DFT results

According to HSE06, a CsTl2NbTe4(001) slab (No. 121) (film thickness 18.0 Å) has a γ_surf of 0.08 J/m2. At the LDA level, the (100) surface of KLiS (P4/nmm) (12.8 Å film) (remark: doubtful: it includes the strain energy of another functional's geometry) shows a γ_surf of 0.61 J/m2. According to r2SCAN, the (100) surface of Sr6MgAg (I4/mmm) (14.3 Å film) has a γ_surf of 0.40 J/m2. According to r2SCAN, a monoclinic ZrO2(001) slab (film thickness 7.8 Å) (remark: doubtful: it includes the strain energy of another functional's geometry) has a γ_surf of 1.49 J/m2. Measurements on ZrO2 (monoclinic, P21/c) find a mean surface energy of 1.9 J/m² (surface enthalpy, derived from calorimetric data). According to MACE-MPA-0 (machine-learned potential), the (110) surface of Fe5Pt3Pd2 (P4/mmm) (7.6 Å film) has a γ_surf of 1.88 J/m2. At the HISS level, a Cs2LiSb(010) slab (No. 63) (film thickness 21.8 Å) (remark: doubtful: it includes the strain energy of another functional's geometry) shows a γ_surf of 0.41 J/m2. According to HSE06, the (110) surface of Pd4AuSn (C2/m) (3.6 Å film) (remark: doubtful: it includes the strain energy of another functional's geometry) has a γ_surf of 1.39 J/m2. At the r²SCAN+rVV10 level, an YAgOSe(11-20) slab (No. 166) (film thickness 7.9 Å) shows a γ_surf of 0.76 J/m2. According to LDA, an YZn2Sn2(001) slab (No. 63) (film thickness 8.6 Å) (remark: doubtful: it includes the strain energy of another functional's geometry) has a γ_surf of 1.22 J/m2. At the PBEsol level, a RbNaCdO2(001) slab (No. 15) (film thickness 9.6 Å) shows a γ_surf of 0.46 J/m2. At the PBEsol level, a NbMo4Cr(110) slab (No. 123) (film thickness 8.8 Å) shows a γ_surf of 2.93 J/m2. At the r2SCAN level, the (001) surface of CsIF (I4/mmm) (10.5 Å film) shows a γ_surf of 1.04 J/m2.